interfacial Si dangling bond (C₃ back-bonds) at nitrided SiO2 on polar 4H-SiC, 0.7 Å into the 4H-SiC from interface 1, the Si face, (0001), of 4H-SiC against nitrided SiO2, total charge 0, reaction: Si-H + H′2 → Si-H′ + HH′ by HSE06 (remark: one path at one site in one model; this method missed its lab check) => activation energy of the forward reaction 2.42 eV, back-reaction barrier, Eb,rev 2.42 eV, reaction energy ΔEr (EFS − EIS) 0.00 eV
monoclinic ZrO2 (P21/c), Si on Zr's site, in its lowest form at each charge by HSE06 (remark: the supercell may bias an open shell's anisotropy; not checked against measurements) => algebraically smallest eigenvalue of Pij, the elastic dipole tensor, in the -1 charge state with EF at the valence-band edge (positive if the crystal expands) -0.1 eV, second-largest principal value of the elastic dipole tensor Pij at q = -1 with the Fermi level at the valence band edge (positive sign for expansion) 3.0 eV, highest principal component of the elastic dipole tensor, P_max (charge state -1, Fermi level at the valence band maximum, positive for expansion of the host) 7.7 eV
Ta(NH2)F4* → Ta(HF)(NH)F3* on the N-terminated ε-TaN(10-11) surface by RPBE//rev-vdW-DF2 => forward barrier Ea,fwd, referenced to the adsorbed reactant 1.56 eV
a-InGaZnO (In:Ga:Zn = 1:4:1), O atom (bonded to 1 In, 2 Ga and 1 Zn; 2.81 Å from the defect) at interstitial H (charge -1; as a hydroxyl; nearest metals Ga at 2.4 Å, Ga at 2.5 Å, In at 2.6 Å, Ga at 2.7 Å and In at 2.9 Å) by HSE06 on r²SCAN geometries (remark: such values missed their lab check; a learned potential made the glass; metals trap two of the electrons, and in HSE06 such forms are almost never as stable as charge +1; includes a lasting rearrangement of the glass; the sign means little, as η is near 1) => NQCC C_Q for ¹⁷O 3.46 MHz